Simulation summary

ZrVSi2 (space group Pmn21), +5.4% shear strain between [001] and [010] | DFT-LDA | mean nearest-neighbour distance: 2.472 Å | minimum first-shell coordination distance d_min of Zr: 2.617 Å | d_max from Zr to its first coordination shell: 2.950 Å
ReMoSe4, freestanding sheet | DFT (PBEsol) | mean nearest-neighbour distance: 2.504 Å | thickness t measured between outermost atomic centres: 3.585 Å | lattice constant a: 3.193 Å | cell length b: 5.680 Å | mean Re-site bond distance (CN = 6): 2.510 Å
Ag3Cu3Al2 (space group R-3m), ε_biax = -3.6% in the (0001) plane, all other strains zero | DFT (PBEsol) | mean nearest-neighbour distance: 2.509 Å | minimum first-shell coordination distance d_min of Cu: 2.469 Å | d_max from Cu to its first coordination shell: 3.134 Å
Mg3Cd3SeTe5 (space group P3m1), shear strain of +4.5% between the [11-20] and [1-100] directions | DFT (PBE) | mean nearest-neighbour distance: 2.785 Å | minimum first-shell coordination distance d_min of Cd: 2.691 Å | d_max from Cd to its first coordination shell: 2.868 Å
GaAlO3 (space group Pmn21), ε_biax = +1% in the (001) plane, all other strains zero | DFT (PBEsol) | mean nearest-neighbour distance: 1.745 Å | minimum first-shell coordination distance d_min of Al: 1.682 Å | d_max from Al to its first coordination shell: 1.813 Å
Ti3Mo3C2N4 (space group P3m1), lattice parameters set to Hf3Mo3C2N4 values | r2SCAN meta-GGA | mean nearest-neighbour distance: 2.199 Å | mean Ti-site bond distance (CN = 6): 2.215 Å
Zr3S4 (space group Cmmm), ε_biax = +3% in the (100) plane, all other strains zero | DFT (PBE) | mean nearest-neighbour distance: 2.631 Å | minimum first-shell coordination distance d_min of Zr: 2.626 Å | d_max from Zr to its first coordination shell: 2.688 Å
LaSc2RuO6 (space group R3), shear strain of +2.25% between the [0001] and [1-100] directions | DFT (PBEsol) | mean nearest-neighbour distance: 2.058 Å | minimum first-shell coordination distance d_min of Ru: 2.017 Å | d_max from Ru to its first coordination shell: 2.176 Å
ZrPtS2Se2, freestanding sheet, -0.75% in-plane biaxial strain | r2SCAN meta-GGA | mean nearest-neighbour distance: 2.468 Å | thickness t measured between outermost atomic centres: 3.219 Å | minimum first-shell coordination distance d_min of Zr: 2.455 Å | d_max from Zr to its first coordination shell: 2.817 Å
MnFeNi6 (space group P4/mmm), ε_biax = +1% in the (001) plane, all other strains zero | DFT (PBEsol) | mean nearest-neighbour distance: 2.476 Å | minimum first-shell coordination distance d_min of Mn: 2.500 Å | d_max from Mn to its first coordination shell: 2.509 Å
LaCuAsCl (space group R3m), lattice parameters set to LaCuPCl values | DFT (PBE) | mean nearest-neighbour distance: 2.347 Å | d_avg (As site to first-shell neighbours): 2.214 Å
Ga3Al3P2As4 (space group P3m1), shear strain of +3.38% between the [1-100] and [0001] directions | DFT (PBEsol) | mean nearest-neighbour distance: 2.402 Å | minimum first-shell coordination distance d_min of Ga: 2.369 Å | d_max from Ga to its first coordination shell: 2.455 Å